DFT results

Calculations on 2H delafossite CuYO2 with HSE06's gap, shifted by Allen-Heine-Cardona theory (r²SCAN) and a learned potential's expansion (of a structure that only it relaxed) yield a band gap at room temperature using r2SCAN phonons of 3.53 eV.

With HSE06's gap, shifted by Allen-Heine-Cardona theory (r²SCAN) and a learned potential's expansion (of a structure that only it relaxed), we obtain for SnBeAg2Se4 (I-4) a band gap at room temperature using r2SCAN phonons of 1.33 eV.